Computed values

Crystal	Symmetry	Case	Theory	Remark	Result	observed
Na2Li2SSe	R3m	-	DFT (PBEsol)	doubtful	hole mass (harmonic mean over directions) 0.771 m_e	-
Pd2SeTe	P-6m2	-1% (0001) biaxial strain	PET-MAD-S 1.6 (machine-learned potential)	-	volume 20.2 Å³/atom	-
CSi2	P3m1	-	DFT (PBE)	-	density of states within about 0.2 eV of the Fermi level 0.190 states/eV per atom	-
NaCoF3	Pnma	-	PBE+U	-	largest spin moment on one atom 2.770 μB	ordered moment 3.4 μB (for Co, 4.2 K)